Computed values

[DFT (r2SCAN)] GeSe2O6 [P21/c], +0.5% biaxial strain in the (100) plane: maximum first-shell bond length around oxygen = 1.897 angstrom, strain perpendicular to the (100) plane = -0.205 %
[r2SCAN+D3(BJ)] β-O₅V₂, under biaxial strain of -2.4% in the (001) plane: maximum first-shell bond length around oxygen = 1.864 angstrom, strain perpendicular to the (001) plane = 3.411 %
[hybrid DFT (HSE06)] triclinic CuLu₃O₆ [P-1, #2], [100] axis strained uniaxially by +2%: maximum first-shell bond length around oxygen = 2.252 angstrom, average transverse strain = -0.625 %
[hybrid DFT (HSE06)] monoclinic Ba₂O₆PbPt₂Sr [Cm, #8], under biaxial strain of -0.8% in the (010) plane: maximum first-shell bond length around oxygen = 2.057 angstrom, strain perpendicular to the (010) plane = 0.347 %
[DFT (r2SCAN)] monoclinic AlO₃Sc [P2₁/m, #11], under biaxial strain of +3% in the (100) plane: maximum first-shell bond length around oxygen = 2.194 angstrom, strain perpendicular to the (100) plane = -3.098 %
[r2SCAN+rVV10] monoclinic O₄Sn₃ [P2₁/c, #14], [001] axis strained uniaxially by +1%: maximum first-shell bond length around oxygen = 2.111 angstrom, average transverse strain = -0.392 %
[hybrid DFT (HSE06)] monoclinic Ge₂O₇ScY [C2, #5], under biaxial strain of -1.6% in the (001) plane: maximum first-shell bond length around oxygen = 1.753 angstrom, strain perpendicular to the (001) plane = 1.683 %
[DFT (r2SCAN)] monoclinic Cd₂O₈Zr₃ [C2/m, #12], [001] axis strained uniaxially by -2.4%: maximum first-shell bond length around oxygen = 2.374 angstrom, average transverse strain = 0.706 %
[DFT (r2SCAN)] M-type LuO₄Ta, under biaxial strain of -1.6% in the (001) plane: maximum first-shell bond length around oxygen = 1.955 angstrom, strain perpendicular to the (001) plane = 1.435 %
[HSE06+D3] monoclinic O₂S [P2₁, #4], under an applied pressure of 3 GPa: maximum first-shell bond length around oxygen = 1.425 angstrom, volume strain εV = -21.52 %
[DFT (r2SCAN)] orthorhombic BiO₄P [Cmcm, #63], under an applied pressure of 6 GPa: maximum first-shell bond length around oxygen = 1.540 angstrom, volume strain εV = -5.836 %
[r2SCAN+D3(BJ)] monoclinic ordered Sr₀.₅Ca₀.₅Bi₂O₄ [Cm, #8], under biaxial strain of +1.2% in the (100) plane: maximum first-shell bond length around oxygen = 2.279 angstrom, strain perpendicular to the (100) plane = -0.588 %
[DFT (r2SCAN)] orthorhombic Mg₃O₈V₂ [Cmce, #64], under biaxial strain of +1% in the (100) plane: maximum first-shell bond length around oxygen = 1.799 angstrom, strain perpendicular to the (100) plane = -0.657 %
[DFT (r2SCAN)] Bi2In2S5O [P1]: maximum first-shell bond length around oxygen = 2.302 angstrom
[DFT (r2SCAN)] monoclinic ORb₂Se₂Zn₂ [C2/m, #12], [100] axis strained uniaxially by -1%: maximum first-shell bond length around oxygen = 1.883 angstrom, average transverse strain = 0.249 %
[hybrid DFT (HSE06)] thortveitite-type In₂O₇Si₂, [001] axis strained uniaxially by +1%: maximum first-shell bond length around oxygen = 1.635 angstrom, average transverse strain = -0.338 %
[DFT (r2SCAN)] orthorhombic O₄Pb₃ [Pbam, #55], [010] axis strained uniaxially by +4.5%: maximum first-shell bond length around oxygen = 2.574 angstrom, average transverse strain = -0.773 %
[DFT (r2SCAN)] monoclinic ordered Al₀.₅Ga₀.₅SbO₄ [P2, #3], under biaxial strain of -0.5% in the (001) plane: maximum first-shell bond length around oxygen = 2.058 angstrom, strain perpendicular to the (001) plane = 0.350 %
[DFT (r2SCAN)] orthorhombic Ba₂O₅W [Pnma, #62], [001] axis strained uniaxially by +3%: maximum first-shell bond length around oxygen = 2.074 angstrom, average transverse strain = -0.792 %
[DFT (r2SCAN)] monoclinic Cs₂F₄O₂Os [C2/m, #12], [001] axis strained uniaxially by -1.2%: maximum first-shell bond length around oxygen = 1.737 angstrom, average transverse strain = 0.294 %
[r2SCAN+D3(BJ)] FeAs2O [Pmc21]: maximum first-shell bond length around oxygen = 1.927 angstrom
[hybrid DFT (HSE06)] wolframite-type MoNiO₄, [100] axis strained uniaxially by +1.2% (remark: not the ground state): maximum first-shell bond length around oxygen = 2.154 angstrom, average transverse strain = -0.363 %
[DFT (r2SCAN)] β-O₇Si₂Y₂, under biaxial strain of +1.5% in the (100) plane: maximum first-shell bond length around oxygen = 1.639 angstrom, strain perpendicular to the (100) plane = -1.245 %
[hybrid DFT (HSE06)] triclinic AlCaGa₃O₇ [P1, #1], [010] axis strained uniaxially by +2%: maximum first-shell bond length around oxygen = 1.891 angstrom, average transverse strain = -0.762 %